DFT results

RuPtNi2 (space group #123); PET-OMat-S (machine-learned potential) (remark: without LO-TO splitting); ω_max(Γ) 257 cm^-1
Al5P2Sb3 (space group #160), neutral vacant P site (site 1 of 2), 70-atom cell; LDA; theoretical gap between the highest occupied and lowest unoccupied levels 0.000 eV
PtAuAg2 (110) (space group #25), 4.6 Å film; HSE06 (remark: doubtful: it includes the strain energy of another functional's geometry); specific surface energy 1.00 J m⁻²
La6In2N, (111)-oriented film, about 12 Å thick (on the ordered crystal's own axes), with Tl for the outermost In; PBEsol; theoretical band gap 0.00 eV
In2GaAl2As5 (space group C2/m); r2SCAN; average bond length from In to its 6 closest atoms 2.821 Å; average bond length from Ga to its 6 closest atoms 2.718 Å
MgCd3S3Se (010) (space group #8), 8.3 Å film; PBEsol; conduction band minimum below the vacuum level 4.16 eV
Hf2TiNbN4 (100) (space group #119), 8.8 Å film; HSE06; electronic density of states near the Fermi level (within about 0.2 eV) 0.265 states/eV per atom
NiGaSn (space group #216), neutral vacant Ni site, 24-atom cell; HISS; electronic density of states near the Fermi level (within about 0.4 eV) 0.273 states/eV per atom
Ca2RuPt3Si4 (space group #115); HISS; electronic density of states near the Fermi level (within about 0.4 eV) 0.275 states/eV per atom
Mn3Sn2S2 (space group #166); HSE06 (remark: doubtful: the moment doesn't fit the electron count, so bands are partly filled on this k-mesh); theoretical gap between the highest occupied and lowest unoccupied levels 0.000 eV; largest atomic spin magnetic moment 1.982 μB
HfZrW4O16 (space group #12); rev-vdW-DF2; electron band mass 0.83 m_e
MnFeCo3Ni3 (space group #12); LDA; theoretical band gap 0.00 eV
Ir13AuRh2 (space group #5), far pair; r2SCAN (remark: doubtful); pair interaction energy (negative = attractive) 0.056 eV
NiV2F12 (space group P-1); HISS; net spin moment 0.13 Bohr magnetons per atom
Ta3O7F (010) (space group #65), 10.7 Å film; PBEsol; specific surface energy 1.23 J m⁻²
Rh6CuNiAl4 (space group #139); TM (remark: doubtful: it includes the strain energy of another functional's geometry); ΔHf -0.70 eV/atom
TiCoP (010) (space group #62), 5.3 Å film; LDA; electronic density of states near the Fermi level (within about 0.2 eV) 0.952 states/eV per atom
Ba3MnNb2O9 (space group #164), neutral vacant O site (next to 2 Nb), 30-atom cell; r2SCAN; theoretical widest DOS gap near the Fermi level EF 0.759 eV; theoretical gap between the highest occupied and lowest unoccupied levels 0.000 eV
Sr3VN3 (space group #63), neutral vacant Sr site (site 2 of 2), 28-atom cell; HSE06; theoretical gap between the highest occupied and lowest unoccupied levels 0.631 eV; total spin moment per cell 2 μB; largest atomic spin magnetic moment 0.567 μB
TaCoSi (space group #62), Ge replacing Si, 1 in 8; HSE12s; electronic density of states near the Fermi level (within about 0.4 eV) 0.208 states/eV per atom
AlPtPd2 (space group #12); PBEsol; bulk modulus B0 212 GPa
CuCd2InS4 (space group #121); PBEsol; Hill shear modulus 21.53 GPa; modulus of elasticity (Hill average) 58.48 GPa; elastic constant C11 83.79 GPa; elastic constant C12 60.09 GPa; elastic constant C13 60.98 GPa; elastic constant C33 88.03 GPa
VRuAg2 (space group #129), neutral Ru-on-Ag antisite (next to 8 Ag and 4 Ru), 32-atom cell; r2SCAN+SOC; electronic density of states near the Fermi level (within about 0.4 eV) 0.566 states/eV per atom
Mg4NiCu2 (space group #166); r2SCAN; electronic density of states near the Fermi level (within about 0.2 eV) 0.386 states/eV per atom
Ta2NiAl3 (space group #166), Cu replacing Ni, 1 in 4; r2SCAN; unit-cell parameter a 5.082 Å; length of lattice vector c 11.81 Å; mean dopant–neighbour distance over the 6 closest atoms 2.487 Å; per-atom volume change ΔV/V0 0.439 %
In5GaAl2As8 (space group #6), neutral vacant In site (site 5 of 5), 32-atom cell, from the pure elements; PBEsol (remark: doubtful); energy of formation 3.00 eV
La2TiIr3Si4 (space group #21), In replacing Si (site 2 of 3), 1 in 12; PBEsol; electronic density of states near the Fermi level (within about 0.4 eV) 0.653 states/eV per atom
Cu2HgGeSe2Te2 (space group #5), Au replacing Hg, 1 in 4; r2SCAN; unit-cell parameter a 12.91 Å; lattice parameter b 5.962 Å; length of lattice vector c 5.953 Å; mean dopant–neighbour distance over the 4 closest atoms 2.664 Å; per-atom volume change ΔV/V0 -1.069 %
Sn2GeSe3 (space group P3m1), (11-20) surface, 8.2 Å film; HSE06; conduction band minimum below the vacuum level 3.70 eV
TaCrMo4C4 (space group #10); HSE06; electronic density of states near the Fermi level (within about 0.4 eV) 0.385 states/eV per atom; spin polarisation in the vicinity of the Fermi level 2.20 %; largest atomic spin magnetic moment 2.517 μB
CuZrI6 (space group #5); HSE06+D3(BJ); theoretical widest DOS gap near the Fermi level EF 1.407 eV; theoretical gap between the highest occupied and lowest unoccupied levels 0.947 eV; largest atomic spin magnetic moment 0.399 μB
LaZrPd2 (110) (space group #123), 4.7 Å film; r2SCAN; work function Φ 2.85 eV